Sn2SSe3 (space group C2) | PBEsol | avg. NN distance at the Sn site (4 neighbors): 2.517 Å
SiC (space group P63/mmc) | PBE (remark: doubtful: it includes the strain energy of another functional's geometry) | relative energy vs. the R3m polymorph: 786.7 meV/atom
SrTi3O6 (space group P4/mmm) | PBE+U | largest local magnetic moment (spin contribution): 1.799 Bohr magnetons
Al2PSb (space group R3m), -3% uniaxial strain along [0001], other dimensions held | HSE06@PBE | calculated E_gap: 1.06 eV
CsBrF (space group I4/mmm) | LDA | average volume per atom: 27.6 Å³ per atom
InGa4N5 (space group R3m), -3% biaxial strain in the (0001) plane | PBEsol | average volume per atom: 11.8 Å³ per atom
AuCu3-type YIn3 (space group Pm-3m) | PBE (remark: doubtful) | mean Fermi speed: 6.595 10⁵ m/s
zinc-blende GaAs (space group F-43m) | GFN1-xTB (tight binding) | Hill-averaged shear modulus GH: 29.79 GPa | Young's modulus E in the Hill approximation: 75.86 GPa | elastic tensor component C11: 83.79 GPa | elastic tensor component C12: 41.76 GPa | elastic tensor component C44: 37.64 GPa | Poisson's ratio from the Hill-averaged bulk and shear moduli: 0.273 [measured: shear modulus = 48.8 GPa (zincblende, isotropic polycrystal average), Young's modulus = 118 GPa, C11 = 119 GPa (zincblende, 300 K, recommended value), C12 = 53.8 GPa (zinc blende, 300 K), C44 = 59.44 GPa (zincblende, single crystal, 298 K, adiabatic), Poisson's ratio = 0.24]
MgSnTa2O8 (space group Amm2), -0.5% biaxial strain in the (010) plane | r2SCAN0 | calculated minimum direct energy gap: 4.817 eV
SnSiO4 (space group P21/c), -1% uniaxial strain along [100] | PBEsol | cell length a: 5.224 Å | lattice parameter b: 4.571 Å | c-axis lattice parameter: 5.276 Å | density: 5.952 g/cm^3 | average nearest-neighbor distance: 1.820 Å | shortest Si–neighbor distance in the first coordination shell: 1.739 Å
Sc3AlN4 (space group P-43m), -0.75% uniaxial strain along [110] | r2SCAN | average volume per atom: 13.4 Å³ per atom
KLiTa2O6 (space group R3), +1.5% biaxial strain in the (0001) plane | PBEsol | lowest Γ-point phonon frequency excluding acoustic modes (imaginary reported as negative): -32.41 1/cm | one-third of the trace of the high-frequency dielectric tensor: 5.016 | n∞ (orientational average): 2.240 | birefringence n∥ − n⊥ relative to the optic axis: -0.065